DFT results

With r2SCAN meta-GGA, we obtain for V₅W₁₁ (P4/mmm) a density of states within about 0.4 eV of the Fermi level of 0.492 states/eV per atom.